formula; symmetry; case; method; remark; result
bare Pt(111) slab; -; reaction MoF6 → MoF5* + F*, 1.07 nm² cell; RPBE//r2SCAN+rVV10; "r2SCAN+rVV10 missed its lab check on barriers; a higher saddle may lie on the way; a structure isn't fully relaxed; its electronic state is in doubt"; E_a from the adsorbed state 1.57 eV
elementary step MoO2Cl* + * → MoO2* + Cl* on Mo(321); -; -; harmonic transition-state theory on rev-vdW-DF2; this method missed its lab check on barriers; "log10 of the forward rate coefficient in s⁻¹ at 200 °C 10.6; log10 of the forward rate coefficient in s⁻¹ at 300 °C 10.9; log10 of the forward rate coefficient in s⁻¹ at 400 °C 11.2; lg(k_rev/s⁻¹) at 300 °C, site-normalised, unit coverages 2.9"
alpha-quartz silica; -; Mg_{Si}-H_{i} associate, charge 0, spin 1/2, about C1 symmetry, nucleus: Mg with 4 O at 1.80 to 1.99 Å, part of the defect, 1.89 Å from the atom with the most spin; HSE06; the isotropic part lacks core polarization; "smallest-magnitude principal value of the ²⁵Mg hyperfine tensor 4.57 MHz; ²⁵Mg A-tensor eigenvalue ranked second by absolute value 4.69 MHz; largest-magnitude principal value of the ²⁵Mg hyperfine tensor 5.06 MHz"
a-Si3N4 with an areal density of 4.3 per nm² for NH2 and 4.3 per nm² for NH; -; reaction N-H* + AlMe2(OiPr) → N-AlMe2* + iPrOH (AlMe2(OiPr) = isopropoxodimethylaluminium), 1.16 nm² cell, gas at 10 Pa; transition-state theory on ωB97M-V//r2SCAN+rVV10; "r2SCAN+rVV10 missed its lab check on sticking probabilities; a lower path may exist; its edge-sharing tetrahedra may be unusually reactive; one patch of a glass that a learned potential made; the slab has a lower form"; "base-10 logarithm of the per-site net rate in s⁻¹ at 150 °C, assuming no competing reactions 3.2; base-10 logarithm of the per-site net rate in s⁻¹ at 250 °C, assuming no competing reactions 4.3; base-10 logarithm of the per-site net rate in s⁻¹ at 350 °C, assuming no competing reactions 4.3; base-10 logarithm of the per-site net rate in s⁻¹ at 450 °C, assuming no competing reactions 4.1"
H2O on chlorinated monoclinic HfO2(-111) with 2.3 singly coordinated (terminal) and 6.9 bridging Cl per nm²; -; coverage 0.76 per nm², intact; HSE06-D3//r2SCAN+rVV10; not checked against measurements; adsorption energy, negative when adsorption is favourable -0.33 eV
Pd8In2Se; P4/mmm, no. 123; r2SCAN structure; r2SCAN + spin-orbit coupling; -; "Sharvin conductance per unit area through the (001) plane 0.181 ×10¹⁵ S/m²; Sharvin conductance per unit area through the (100) plane 0.274 ×10¹⁵ S/m²; Sharvin conductance per unit area through the (110) plane 0.273 ×10¹⁵ S/m²; Sharvin conductance per unit area through the (101) plane 0.269 ×10¹⁵ S/m²; Sharvin conductance per unit area through the (111) plane 0.274 ×10¹⁵ S/m²"
V_O in low-density a-InGaZnO4 (4.75 g/cm³); -; 168-atom sample no. 6; HSE06 + transition-state theory with r2SCAN prefactors; "a learned potential made the glass; not checked against measurements"; "log₁₀(D / cm² s⁻¹) at 100 °C for E_F = E_CBM, including trapping at q = 0 -28.7; log₁₀(D / cm² s⁻¹) at 200 °C for E_F = E_CBM, including trapping at q = 0 -22.7; log₁₀(D / cm² s⁻¹) at 300 °C for E_F = E_CBM, including trapping at q = 0 -18.7; log₁₀(D / cm² s⁻¹) at 400 °C for E_F = E_CBM, including trapping at q = 0 -15.9"
YPdZn; P-62m; r2SCAN structure; r2SCAN + spin-orbit coupling + Boltzmann transport with a constant relaxation time; "the same calculation in r2SCAN missed its lab check on Hall coefficients for a constant mean free path; a component's sign depends on the scattering that is assumed; so anisotropic that a polycrystal's value can lie far from the mean"; "295 K ordinary Hall coeff. (low field, B along a, − for electrons, + for holes) -1.71 ×10⁻¹⁰ m³/C; normal Hall coefficient at 295 K in a weak magnetic field parallel to c (negative for n-type conduction) -6.86 ×10⁻¹⁰ m³/C; directional mean of the ordinary Hall coefficient for ω_cτ ≪ 1 at 295 K (R_H < 0 for electrons) -3.43 ×10⁻¹⁰ m³/C"